DFT results

With PBEsol, we obtain for the band of the torsion of CH3 bonded to C (one mode per cell) at the reacting site after the step O-H* + Mo(NtBu)2(NMe2)2 → O-Mo(NtBu)2(NMe2)* + HNMe2 on low-cristobalite SiO2(101) (single-silanol coverage: 4.9 nm⁻²) (supercell cross-section 1.6 nm²) (remark: not checked against measurements; the product may have lower forms; rough, from few k-points) a sum of the two in-plane components of the infrared intensity per cell of 6.8 km/mol.
With r2SCAN+rVV10//rev-vdW-DF2, we obtain for H atom transfer from adsorbed CH3C(CH)OH to the Si-terminated CoSi2(111) surface, leaving CH3C(CH)O* (remark: the same calculation in rev-vdW-DF2 missed its lab check) an Ea from the adsorbed reactant of 0.52 eV.
With r2SCAN, we obtain for an O atom (neighbours In at 2.05 Å (which has 5 O), In at 2.11 Å (4 O), In at 2.13 Å (5 O); 3.69 Å from the defect) at an O vacancy holding one H (charge 0; as H on metal; the missing O was bonded to 3 In; nearest metals In at 1.9 Å, In at 2.1 Å, In at 2.5 Å, Zn at 2.6 Å and In at 3.6 Å) in amorphous indium gallium zinc oxide with an atomic ratio of In:Ga:Zn = 3:1:1 (remark: not checked against measurements; a learned potential made the glass; this form is never the stable one in HSE06) an isotropic ¹⁷O hyperfine constant a_iso of -25.4 MHz, a ¹⁷O hyperfine principal value (smallest in magnitude) of -16.2 MHz, an intermediate-magnitude ¹⁷O A-tensor principal component of -16.4 MHz and a largest-magnitude principal value of the ¹⁷O hyperfine tensor of -43.6 MHz.
With transition-state theory on HSE06-D3(BJ)//r2SCAN+rVV10, we obtain for tricarbonyl(trimethylenemethane)ruthenium adsorbed on a full inhibitor layer of acetic acid (bound by AcOH + OH* → C2H3O2* + H2O; 5.4 per nm²), less one molecule per cell, on amorphous Al2O3 with 7.2 OH per nm² (1.11 nm² cell, gas at 10 Pa) (remark: not checked against measurements; one patch of a glass that a learned potential made; the reference layer relaxed to a lower form; the slab has a lower form; with estimated vibrations) a lg θeq for molecular adsorption at 250 °C, with no reactions considered of -8.6.
With HSE06 on r2SCAN geometries, we obtain for an O atom (bonded to 1 In, 1 Ga and 1 Zn; 3.51 Å from the defect) at an O vacancy (charge 0; the missing O was bonded to 1 In, 1 Ga and 1 Zn; nearest metals In at 1.6 Å, Ga at 1.6 Å, Zn at 2.7 Å, Zn at 3.1 Å and Ga at 3.4 Å) in InGaZnO4 in the amorphous state (remark: such values missed their lab check; a learned potential made the glass) a ¹⁷O quadrupolar coupling constant C_Q of 5.72 MHz.
Calculations on a Zn atom (bonded to 5 O; 3.52 Å from the defect) at interstitial H (charge -1; as H on metal; nearest metals Ga at 1.6 Å, Zn at 2.1 Å, In at 3.1 Å, Zn at 3.2 Å and In at 3.3 Å) in amorphous indium gallium zinc oxide with an atomic ratio of In:Ga:Zn = 3:1:2 with r2SCAN (remark: not checked against measurements; a learned potential made the glass; usually not the lowest form at this charge; includes a lasting rearrangement of the glass; without the cell's charged background, about 0.2 eV higher per unit of positive charge; with the core hole its sign may differ) yield an initial-state contribution to the Zn 1s binding energy shift from the average over Zn atoms in the defect-free film of -0.21 eV and an initial-state Zn 1s core-level binding energy shift relative to the same atom in the defect-free structure of -0.23 eV.
With scalar-relativistic Hartree-Fock, we obtain for the zinc–krypton neutral-atom pair in isolation (state: lowest found, energy reference: free atoms) (remark: not checked against measurements) a two-body interaction energy at 1.2 Å separation of 53.59 eV, a two-body interaction energy at 1.3 Å separation of 36.75 eV, a two-body interaction energy at 1.4 Å separation of 25.52 eV, a two-body interaction energy at 1.5 Å separation of 17.94 eV, a two-body interaction energy at 1.6 Å separation of 12.78 eV and a two-body interaction energy at 1.8 Å separation of 6.823 eV.
Calculations on interstitial Zn in BN (F-43m) (in the lowest form on its migration path) with PBEsol (remark: a rival form or path lies close; not checked against measurements) yield a lowest principal value of the defect elastic dipole, q = +2, Fermi energy at the valence-band maximum (expansion positive) of 30.1 eV, a P2 (principal elastic dipole components ordered P1 ≤ P2 ≤ P3, positive = expansive), q = +2, EF = E_VBM of 40.7 eV and a P_max(q = +2, EF = E_VBM), largest eigenvalue of the elastic dipole tensor (positive = expansion) of 42.5 eV.
Calculations on CH3CH2NHCH3(ads) on Ru(10-15) with r2SCAN+rVV10//rev-vdW-DF2 (remark: the same calculation in rev-vdW-DF2 missed its lab check on binding energies) yield a harmonic Gibbs free energy of adsorption at 10 Pa and 200 °C of -0.75 eV, a harmonic Gibbs free energy of adsorption at 10 Pa and 300 °C of -0.49 eV and a harmonic Gibbs free energy of adsorption at 10 Pa and 400 °C of -0.23 eV.
Calculations on Hf0.5Zr0.5O2 in the tetragonal P42/nmc structure with Y replacing 6.25% of the cations, charge-balanced by vacancies on 1.56% of the O sites (epitaxial constraint: polar phase (001), biaxial strain -3%, orientation of lowest energy for this phase, 1 SQS, Hf15Zr15Y2O63) with LDA (remark: not checked against measurements) yield a pseudocubic lattice parameter, shortest axis of 4.862 Å, a middle pseudocubic lattice parameter of 5.051 Å and a longest pseudocubic lattice parameter of 5.142 Å.
With ωB97M-V//r2SCAN+rVV10 with a CCSD(T) cluster correction, we obtain for the reaction Cl* + AsH3 → AsH2* + HCl on Si(100)-(2×1), with one Cl on each dimer atom (1.18 nm² cell) (remark: not checked against measurements; the gaseous product is hardly bound there) an energy change of reaction from isolated reactants to adsorbed products of 0.39 eV.
With r2SCAN with HSE06 band edges, we obtain for C-site Nb (NbC) in 4H-SiC (site 2a, first coordination shell 4 × Si, average site–Si distance 1.89 Å) (remark: less sure for a partly filled d or f shell; an unsure finite-size correction; the host's gap may be too narrow) an ε(3+/2+) − Ev of 0.40 eV and an Ec − ε(3+/2+) of 2.74 eV.